Computed values

the aqueous cleavage of the Hf-O bond of Hf(OH)3-OAl(OH)2(H2O) (a cluster model of doped or mixed HfO2) by HF2⁻ (3 additional explicit water molecules, 1 M etchant, pathway in which the metal first binds the incoming group) was studied in PBE0-D3(BJ)/SMD//B3LYP-D4 (remark: this method missed its lab check; the change with temperature is unreliable; the metal has fewer neighbors than in many solids, so may react far more easily than its film; the metal may hold too few waters; ωB97M-V's barriers on metals are below measured ones; forms with a further bridge, which can be much lower, were left out), where its log10 of the Eyring rate constant per bond (s⁻¹) at 80 °C and 1 M etchant equals 5.4.
Within PBE0-D3(BJ)/SMD//B3LYP-D4, the wet-etch step in which aqueous F⁻ breaks the Ti-O bond of the TiO2 cluster model Ti(OH)2F-OTi(OH)3 (3 additional explicit water molecules, 1 M etchant, pathway in which the metal first binds the incoming group) (remark: this method missed its lab check; the change with temperature is unreliable; the metal has fewer neighbors than in many solids, so may react far more easily than its film; the metal may hold too few waters; ωB97M-V's barriers on metals are below measured ones; forms with a further bridge, which can be much lower, were left out) is found to have a log10 of the Eyring rate constant per bond (s⁻¹) at 80 °C and 1 M etchant of 6.6.
ethylenediamine-promoted hydrolytic cleavage of the Si–N bond of Si(NH2)3-N(SiH3)2 (a cluster representing silicon nitride) in water (3 extra explicit H2O, [etchant] = 1 M, associative pathway) was studied in r2SCAN-D4/SMD//B3LYP-D4 (remark: this method missed its lab check; the change with temperature is unreliable; probably overstates the barrier, as another protonated group would leave first; ωB97M-V's Si-N barriers are far below those from measured etch rates), where its log10 of the Eyring rate constant per bond (s⁻¹) at 80 °C and 1 M etchant equals 1.3.
the rupture of the Sn–N linkage of Sn(OH)3-NHSn(OH)3, a molecular model of the oxidised tin nitride surface, by the F⁻ anion in aqueous medium (3 additional explicit water molecules, 1 M etchant, pathway in which the metal first binds the incoming group) was studied in ωB97M-V/C-PCM//B3LYP-D4 (remark: this method missed its lab check; the change with temperature is unreliable; the metal has fewer neighbors than in many solids, so may react far more easily than its film; the metal may hold too few waters; ωB97M-V's barriers on metals are below measured ones; forms with a further bridge, which can be much lower, were left out), where its log10 of the Eyring rate constant per bond (s⁻¹) at 80 °C and 1 M etchant equals 2.7.